Calculated properties

NaLiB2C2 (P-6m2), +1% uniaxial strain along [0001] by CHGNet 0.3.0 (machine-learned potential) => strain energy 0.277 meV per atom, σ (uniaxial, tension positive) 0.930 GPa